1. reaction CoCp(CO)2* → Co(CO)2* + (Cp)* on Si-terminated CoSi2(111) precovered with 6.1 Co per nm², surface cell area 1.49 nm²: optB88-vdW//rev-vdW-DF2 (remark: the same calculation in rev-vdW-DF2 missed its lab check on clean surfaces' barriers; DFT didn't follow the whole path; the clean surface's value is doubtful) transition-state destabilization relative to the clean surface, both energies referenced to the gas (positive = less stable) -1.56 eV
2. amorphous In-Ga-Zn oxide (In:Ga:Zn = 3:2:1), O atom (bonded to 3 In and 1 Zn; 3.88 Å from the defect) at an O vacancy (charge +2; the missing O was bonded to 1 In, 2 Ga and 1 Zn; nearest metals Zn at 2.4 Å, Ga at 2.5 Å, In at 2.8 Å, Ga at 2.9 Å and Ga at 3.5 Å): r²SCAN (remark: such values missed their lab check; a learned potential made the glass) ¹⁷O NMR quadrupolar coupling parameter C_Q -2.38 MHz, EFG asymmetry parameter η 0.34
3. α-aluminum oxide (R-3c), F_O–Vac_O complex, N↑ − N↓ equivalent to 1 μB at q = 0 and 0 μB at q = -1: r²SCAN (remark: such values missed their lab check) emission bandwidth at 0 K for hole capture by a center of charge -1 0.73 eV
4. polar Pca2₁ phase of Hf0.5Zr0.5O2 with 6.25 cat.% Mg and 12.5 cat.% Ta, zero stress, single Hf13Zr13Ta4Mg2O64 SQS cell, homogeneous polarization switching with polar and spacer layers interchanged: PBEsol (remark: the same calculation in r2SCAN+rVV10 missed its lab check; another path to the same state is lower; real films switch at far lower fields) homogeneous-switching coercive field from the path's steepest slope, forward 11.8 MV/cm, Ec,int from the path's maximum slope, backward direction 11.1 MV/cm
5. Si (silicon), Pt_Si–Li_i complex, charge 0, spin 1/2, about C1 symmetry, nucleus: Pt with 4 Si at 2.34 to 2.36 Å and 1 Li at 2.50 Å, part of the defect and with the most spin: HSE06 (remark: the ground state is unsure) Voronoi atomic spin population ρ 0.238 electrons, s-projected spin magnetization within the atom's PAW sphere -0.001 electrons, spin-up minus spin-down p occupation in the atom's PAW sphere 0.025 electrons, Nd↑ − Nd↓ in the atom's PAW sphere 0.091 electrons
6. adsorbate-free (100) surface of Si0.5Ge0.5 with p(2×2)-ordered tilted dimers, O atom (bonded to H and C) of intact adsorbed acetylacetone (enol), adsorbed at an areal density of 0.82/nm²: PBEsol ΔSCF on r2SCAN+rVV10 geometries (remark: one random arrangement of the alloy) O 1s binding energy (referenced to the vacuum level of the adsorbate-free surface, calibrated to one measured line) 537.01 eV
7. amorphous 3:1:2 indium-gallium-zinc oxide, H atom (neighbours In at 1.89 Å (which has 4 O), In at 1.91 Å (5 O); nearest O at 2.33 and 2.35 Å) at an O vacancy with one H 3.6 Å away (charge 0; as H on metal; the missing O was bonded to 3 In and 1 Ga; the metals nearest to the vacant site are Zn at 1.7 Å, Ga at 1.8 Å, In at 2.5 Å, Zn at 2.9 Å and Zn at 3.5 Å): HSE06 on r2SCAN geometries (remark: a learned potential made the glass; this form is never the stable one in HSE06) s-projected atomic spin population (PAW sphere) 0.005 electrons
8. rhombohedral LAO, point defect Ag_Al: r²SCAN d_min(Ag–O), q = -1 2.09 Å, Ag dopant offset from the lattice site at q = -1 0.00 Å, d_min(Ag–O), q = -2 2.08 Å, Ag dopant offset from the lattice site at q = -2 0.46 Å